DFT results

r2SCAN+rVV10 gives CsPrZnTe3 [No. 63] an effective mass of electrons of 0.56 m₀.
r2SCAN+rVV10 predicts that SiTe2 [No. 14] has an effective mass of electrons of 1.40 m₀.
r2SCAN+rVV10 gives C4H6O3 [No. 14] an effective mass of electrons of 2.70 m₀.
r2SCAN+U predicts that CsMgUBr6 [No. 163] has an effective mass of electrons of 6.20 m₀.
r2SCAN gives YZrIrO6 [P-31c] an effective mass of electrons of 9.80 m₀.
r2SCAN gives Ba2SrWO6 [I4/m] an effective mass of electrons of 0.88 m₀.
r2SCAN+rVV10 gives RbHg3Cl7 [No. 12] an effective mass of electrons of 0.50 m₀.
r2SCAN gives Ba3Ca(CN2)N2 [No. 62] an effective mass of electrons of 0.95 m₀.
r2SCAN predicts that KRaY(BO3)2 [No. 160] has an effective mass of electrons of 0.47 m₀.
r2SCAN predicts that ErHO [No. 216] has an effective mass of electrons of 0.63 m₀.
r2SCAN predicts that RbEuIrH6 [No. 216] has an effective mass of electrons of 0.78 m₀.
r2SCAN gives double perovskite Ca2InOsO6 an effective mass of electrons of 1.60 m₀.